First-principles data

[r2SCAN] As4SnS8 [No. 216], under 4.5 GPa: hole effective mass mh* harmonically averaged over directions = 0.656 m_e, median energy of optical excitations = 3.933 eV
[PET-OMat-S (machine-learned potential)] Ba2HfGeO6 [No. 123], -2% uniaxial strain parallel to [100]: E(ε) − E(0) = 4.331 meV per atom, axial stress under uniaxial loading (tensile positive) = -5.178 GPa
[SCAN] KNbS3 [Pm-3m]: density of electronic states g(E) within roughly 0.2 eV on either side of the Fermi level = 0.380 states/eV per atom
[WC] Au2CuSn [No. 225]: density of electronic states g(E) within roughly 0.2 eV on either side of the Fermi level = 0.258 states/eV per atom, Fermi-surface average of vF = 9.465 10⁵ m/s